HSE run on ordered Si0.5Sn0.5 (Pmna), (100) slab, H-terminated 8.3 Å slab (remark: doubtful: it includes the strain energy of another functional's geometry) finished: surface energy γ relative to the bulk crystal and gas-phase H2 = 0.122 J/m2
r²SCAN run on ordered Sn0.25Ge0.75 (C2), (100) slab, H-terminated 4.2 Å slab finished: surface energy γ relative to the bulk crystal and gas-phase H2 = 0.346 J/m2
GGA-PBEsol run on GeSi5 (P21/m), (010) slab, H-terminated 7.7 Å slab finished: surface energy γ relative to the bulk crystal and gas-phase H2 = 0.195 J/m2